Calculated properties

Compound; Space group; System; Functional; Result
B20 cobalt monosilicide; -; Be_Si defect, 25% Be substitution; HSE; "calculated electronic gap between occupied and empty levels 0.000 eV; total magnetic moment per cell 2 μ_B; largest local spin magnetic moment μ_spin 0.721 μ_B"
Ti2Ba3S7; I4/mmm, no. 139; P_S defect (site 3 of 3), 1 out of 14; HSE; calculated electronic gap between occupied and empty levels 0.000 eV
SiGe; R3m, no. 160; Vac_Si[0] defect (site 5 of 8), 48 atoms per supercell; HSE; calculated electronic gap between occupied and empty levels 0.000 eV
metacinnabar (mercury sulfide); -; Pb_Hg defect, 3.7% Pb substitution; r²SCAN; calculated electronic gap between occupied and empty levels 0.000 eV
Ga9In13Al2Se24; P31m, no. 157; middle dopant pair; rVV10; calculated electronic gap between occupied and empty levels 0.051 eV
SnGe15; Amm2; neutral Ge vacancy (site 1 of 11), 32-atom cell; HSE; calculated electronic gap between occupied and empty levels 0.000 eV
Ni3PdTiZr2As4; P1, no. 1; H_i[0] defect, 33 atoms per supercell; vdW-DF3-opt2; calculated electronic gap between occupied and empty levels 0.000 eV
Ba4GeTeI2; P2/m, no. 10; Ge_Te[0] defect, 32 atoms per supercell; r²SCAN; calculated electronic gap between occupied and empty levels 0.000 eV